First-principles data

Formula, Symmetry, Case, Theory, Remark, Result
aqueous half-reaction [Cu(C6H5O7)(H2O)3]⁻ + e⁻ ⇌ [Cu(C6H5O7)(H2O)]²⁻ + 2 H2O, -, "ligand, in any protonation state: citrate", LC-ωPBE-D3(BJ)/SMD//B3LYP-D4 with no outer waters and a literature proton hydration energy, the same calculation in ωB97M-V/SMD missed its lab check; the method's mean absolute error on like measurements is 0.44 V, standard reduction potential vs SHE 0.14 V
"surface-fluorinated α-Al₂O₃(0001), 15.3 F nm⁻²", -, "reaction AlH2* + F* → Al vacancy + AlH2F(g) at a top Al atom (originally bonded to 3 O and 3 F), cell area 1.37 nm²", ωB97M-V//r2SCAN+rVV10, not checked against measurements, desorption energy of the etch product 3.70 eV
"indium zinc oxide (amorphous, 1 In per 5 Zn)", -, "O atom (bonded to 4 Zn at 1.90 to 2.03 Å), non-defective cell, melt-quench realization 1", r2SCAN with semicore states, such values missed their lab check; a learned potential made the glass, quadrupole coupling C_Q of ¹⁷O -1.16 MHz
dissociation of aqueous [Sb(C₂O₄)(OH)(H₂O)] into H⁺ and [Sb(C₂O₄)(OH)₂]⁻, -, "ligand, in any protonation state: oxalate", DLPNO-CCSD(T)/CBS//B3LYP-D4 plus ωB97M-V/SMD solvation with no outer waters and a literature proton hydration energy, the same calculation in ωB97M-V/SMD missed its lab check; the method's mean absolute error on like measurements is 4.4 log units, pKa at 25 °C 3.5
alpha-cristobalite SiO₂ (101) surface carrying 4.9 × 10¹⁴ NH₂/cm², -, "band of the antisymmetric C-H stretch of CH3 bonded to N (the lower in wavenumber of 2 such; 3 modes per cell) at the reacting site after the step N-H* + Hf(NEtMe)4 → N-Hf(NEtMe)3* + HNEtMe, simulation cell of 1.6 nm²", rev-vdW-DF2, not checked against measurements; one of several forms of this termination; the product may have lower forms, "infrared intensity (per cell, field normal to the surface) 20 km/mol"
gas-phase reaction Si(nPr)4 → SiH(nPr)3 + propene, -, -, CCSD(T)//PBE0-D3(BJ), not checked against measurements, reaction enthalpy at 298 K 115.7 kJ/mol
orthorhombic Mg₂Cu, No. 70, "(101) top surface, in-plane current perpendicular to [010], single crystal, fully diffuse surfaces, axes chosen so that a < b < c", r2SCAN + a Boltzmann size-effect model, not checked against measurements; its bulk resistivity comes from a calculation that missed its lab check, square-wire resistivity at 295 K (5 nm wide) 45.3 μΩ cm; square-wire resistivity at 295 K (10 nm wide) 26.3 μΩ cm; square-wire resistivity at 295 K (20 nm wide) 16.5 μΩ cm
polar o-ZrO₂ co-doped on the cation sublattice with La (6.25%) and Nb (6.25%), -, "zero stress, single Zr₂₈La₂Nb₂O₆₄ SQS, homogeneous polarization switching via Pbcm, O ions crossing the cation planes", PBEsol, not checked against measurements, "switching barrier 119.3 meV per formula unit; energy of the reversed state relative to the start, with the dopants left in place 1.4 meV per formula unit; spontaneous polarization (half the charge switched along c) 67.3 μC/cm²"
amorphous Ga2O3, -, "O atom (bonded to 3 Ga; 2.44 Å from the defect) at an O vacancy holding one H (charge -1; as H on metal; the missing O was bonded to 4 Ga; nearest metals Ga at 1.9 Å, Ga at 2.1 Å, Ga at 2.2 Å, Ga at 2.3 Å and Ga at 3.2 Å)", r2SCAN, "such values missed their lab check; a learned potential made the glass; metals trap two of the electrons, and in HSE06 such forms are almost never as stable as charge +1", quadrupole coupling C_Q of ¹⁷O -4.05 MHz; field-gradient asymmetry η 0.87
initially clean monoclinic ZrO₂(1̄11) with 1.5 HBr per nm² adsorbed, -, "removal of one surface atom as H2O(g), cell area 1.33 nm²", HSE06//r2SCAN+rVV10, not checked against measurements; an upper bound, "removal energy (at the easiest site found, with any ligands taken from the surface) 2.40 eV"
Cu, Fm-3m, "Rh-O pair (Rh on Cu's site and interstitial O), 108-site supercell, 4.06 Å apart, sharing 1 host neighbour, O beside 6 Cu", r2SCAN, not checked against measurements, binding energy (positive if they attract) -0.004 eV
Σ43 (335)[1-10] symmetric tilt grain boundary in diamond-cubic Ge, -, -, r2SCAN, may depend on the cell's size, shortest Ge-Ge distance 2.40 Å